Simulation summary

Within r2SCAN meta-GGA, rhombohedral MgNi21In6N7 (R-3) is found to have a density of 8.64 g/cm³, an energy above competing phases of 13 meV/atom, a cohesive energy of 4.36 eV/atom and a states at Fermi level of 0.39 per eV per atom.

Within r2SCAN meta-GGA, hexagonal ErNi4B (P6/mmm) (remark: 4f levels left out) is found to have a computed band gap of 0.00 eV.

Within r2SCAN+rVV10, rhombohedral Ba3Ca2As2Te2 (R-3m) is found to have a magnetic moment of 0.00 μB per atom.

orthorhombic LuTeBr (Pmmn) was studied in HSE06 hybrid DFT, where its computed least direct gap equals 2.19 eV, its density equals 5.72 g/cm³ and its energy above competing phases equals 16 meV/atom.

the triclinic Zr6RuO(010) surface (P-1) was studied in r2SCAN meta-GGA, where its surface energy equals 1.73 J/m².

orthorhombic Sc2NiGa2 (Amm2) was studied in r2SCAN meta-GGA, where its shear modulus equals 49 GPa and its Young's modulus equals 126 GPa.

Within r2SCAN meta-GGA, the monoclinic Zn8Al8BiAs7S8(010) surface (Cm) is found to have a surface energy of 0.72 J/m².

Within the study of a defect in HSE06 (in r2SCAN+rVV10's lattice), a Br dopant on a S site (BrS) in orthorhombic YScS3 (Pnma) is found to have a Br's donor level below the conduction-band bottom, by HSE06 of 0.10 eV and a defect's deepest level by HSE06, from the nearer band edge of 0.10 eV.

Within HSE06 hybrid DFT, Sr3BiCuTi3O12 (Cc) is found to have a computed band gap of 2.13 eV.

the W2Co3Si Laves phase(21-30) surface (ISPIN = 1) was studied in DFT (PBEsol), where its work function equals 4.66 eV.

InCl (Ibam) was studied in r2SCAN+rVV10, where its density equals 4.46 g/cm³ and its cohesive energy equals 2.96 eV/atom. Measurements on InCl (P213) find a cohesive energy of 2.95 eV per atom. Measurements on InCl (phase not stated) find a density of 4.19 g/cm³ (cubic).

Within r2SCAN meta-GGA, orthorhombic K4LiFeSi2O8 (Pca21) is found to have a volume of 14.2 Å³ per atom.

Within r2SCAN meta-GGA, the monoclinic NiScO3(10-2) surface (P21/c) is found to have a surface energy of 1.61 J/m².

the orthorhombic Hf8N(031) surface (Pnnm) was studied in r2SCAN meta-GGA, where its surface energy equals 2.19 J/m².

Within r2SCAN meta-GGA, the tetragonal Y2Pd(110) surface (I4/mcm) is found to have a surface energy of 1.15 J/m².

Within r2SCAN meta-GGA, CsGdIr4Si4 (P4/mmm) is found to have a volume of 20.5 Å³ per atom.